formula  space group  system  functional  remark  result
trisilylamine adsorbed on a free monolayer of WS2  -  adsorbed as the whole molecule, 0.72 per square nanometre  r2SCAN+rVV10  not checked against measurements  E_ads (negative for stable adsorption) -0.45 eV
reaction RhCp(CO)2* → Rh(cyclo[CCHCHCHCH])(CO)2* + H* on Rh(211) precovered with 7.9 O per nm²  -  surface cell area 1.78 nm²  rev-vdW-DF2  this method missed its lab check on clean surfaces' barriers; the layer rearranges into a higher form than its reference, and a lower one may exist  transition-state energy referenced to the vapor-phase reactant -1.34 eV
CH2CHCHC* dissociation to CHCHCHC* + H* at the (100) surface of iridium  -  -  rev-vdW-DF2  -  dTS(C-H), breaking bond 1.52 angstrom; magnitude of the TS imaginary frequency with the slab atoms held fixed 781 1/cm; net charge on the adsorbate at the saddle point (Bader partitioning) -0.53 e; ΔZPE‡ (forward) -0.11 eV
amorphous SiOCN (hydrogen content 11 at.%, cell composition Si40O40N18C10H14)  -  reaction Si-N + CH3OH → Si-OCH3 + H-N of one molecule with one Si-N bond, one 1.74 Å bond picked for low TS energy and forming Si–N–Si angles of 110° and 115°, with 1 O and 3 N on the attacked Si and 3 Si on the leaving N  r2SCAN on r2SCAN+rVV10 geometries  the same calculation in r2SCAN+rVV10 missed its lab check on reaction energies; the glass is a bond-switching model; the attacked bond doesn't fully break  reaction energy relative to the gas-phase molecule and the pristine glass (negative = exothermic) 0.12 eV
subsurface interstitial C under the Ni-terminated δ-Ni2Si(100) surface  -  axes b < a < c, 1.9 C atoms/nm², most stable site 2.15 to 4.3 Å deep  rev-vdW-DF2  -  Δz of C from the topmost clean-surface atoms (positive outward) -4.54 angstrom; nearest C–Si separation 1.84 angstrom; nearest C–Ni separation 1.91 angstrom; Bader effective charge of C -1.74 e
amorphous indium zinc oxide with an atomic In:Zn ratio of 5:1  -  O atom (neighbours Zn at 1.96 Å (which has 4 O), In at 2.11 Å (5 O), In at 2.19 Å (6 O), In at 2.22 Å (6 O)), quenched sample no. 3, free of defects, convolved with a 1 eV broadening function, energies calibrated on the observed peak of ZnO  r2SCAN with a full core hole  not checked against measurements; a learned potential made the glass  O K-edge XAS peak cross-section (1st of 3 peaks) 1.11 Mb; oxygen K-edge photoabsorption cross section at peak 2 of 3 0.77 Mb; σ_abs at the 3rd of 3 O K-edge peaks 0.71 Mb
O vacancy with added NH near the a-SiO2/a-InGaZnO4 interface  -  2.2 angstroms inside the InGaZnO4 (amorphous) from interface 1  HSE  one site in one model; a metastable level; the passivant doesn't stay bonded at the defect; the defect moves or rebonds away from this site; includes a wider rearrangement of the stack; this method missed its lab check  (+3/+2) charge transition level above the a-InGaZnO4 VBM 1.57 eV
β-Ga2O3  -  defect pair of Fe incorporated on the Ga sublattice and F incorporated on the O sublattice, charge 0, spin 2, on the O site with 3 Ga at a mean 1.91 Å and the Ga site with 6 O at a mean 2.00 Å, about C1 symmetry, nucleus: O with 2 Ga at 1.80 to 1.90 Å and 1 Fe at 2.06 Å, 2.06 Å from the atom with the most spin  HSE  -  spin-up minus spin-down p occupation in the atom's PAW sphere 0.032 electrons
first transition state in the aqueous cleavage of the Si-O bond of Si(OH)3-OC(O)CH3 (a cluster model of deposited SiO2) by F⁻  -  3 further explicit waters, etchant at 1 mol/L, associative path; at this point: Si-F forms  ωB97M-V/SMD//B3LYP-D4  -  Si–O(leaving group) Wiberg bond index 0.56; IAO atomic charge at the Si centre 1.90 e; q_IAO(leaving O) -0.68 e; Wiberg bond index of the forming Si–F bond 0.17
amorphous SnO2  -  reaction Sn-O + H2 → Sn-H + H-O of one molecule with one Sn-O bond, at one 2.03 Å bond picked as typical, with the attacked Sn bonded to 6 O, and the leaving O to 3 Sn at angles of 107° and 127° to the bond  transition-state theory on r2SCAN+rVV10  not checked against measurements; a learned potential made the glass; may be several orders of magnitude too high; the search is unsure in glasses with a metal; reducing the cations instead may be far more favourable; the attacked bond doesn't fully break; no tunnelling or back reaction  log10 of the rate constant in s⁻¹ from the pre-reaction complex at 25 °C -15.6; log10 of the reaction rate per bond in s⁻¹ at 25 °C, in equilibrium with the gas at 1 bar -29.6
hexagonal La2O3  #164  defect pair of the O self-interstitial and Zr incorporated on the La sublattice, charge 0, spin 1/2, about Cs symmetry, nucleus: La with 7 O at 2.37 to 2.71 Å, 2.55 Å from the atom with the most spin, mean of 2 alike  PBEsol on HSE06 geometries  this charge is never the stable one; the isotropic part lacks core polarization  ¹³⁹La Fermi contact hyperfine coupling -10.7 MHz; lanthanum-139 axial hyperfine parameter b (with A∥ = a + 2b) 1.08 MHz
amorphous InGaZnO4 slab bearing 6.9 OH per square nanometer of surface  -  band of the bend of NH bonded to C and Si (mixed with the antisymmetric deformation of CH3 bonded to C; the higher in wavenumber of 2 such; one mode per cell) at the reacting site before the step O-SiH2(NHtBu)* + H2O → O-SiH2(OH)* + tBuNH2 (earlier: SiH2(NHtBu)2 binds at O-H and loses NHtBu as tBuNH2), cell area 1.2 nm²  r2SCAN+rVV10  one small patch, and a learned potential made the glass  participation of the named motion in the band 52 %